{"formula": "As2B7P6Sb", "sg": "No. 156", "xc": "PBEsol", "E_form [eV/atom]": -0.27}
{"formula": "As2Ca3La3PS3", "sg": "No. 8", "xc": "TM", "remark": "doubtful: it includes the strain energy of another functional's geometry", "E_form [eV/atom]": -1.86}
{"formula": "FHLa2S2", "sg": "No. 187", "xc": "rSCAN", "E_form [eV/atom]": -2.66}
{"formula": "AlCr3N2", "sg": "No. 194", "xc": "SevenNet-l3i5 (machine-learned potential)", "E_form [eV/atom]": -0.36}